clean (001) face of HfO<sub>2</sub> in the monoclinic phase, O atom (bonded to Ru, and to O and Hf of the surface) of intact adsorbed RuO4, adsorbate coverage of 0.95 per nm² by PBEsol ΔSCF on r2SCAN+rVV10 geometries (remark: its lab check passed, but had no case like this; the surface is metastable, as it has a lower form; a bond of the surface opens; less sure, as electrons probably drifted into a level that the hole pulls down) => core-level O 1s binding energy (from the vacuum level of the adsorbate-free surface, calibrated to one measured line) 539.21 eV, core-level O 1s binding-energy shift (relative to the substrate's own line) 3.02 eV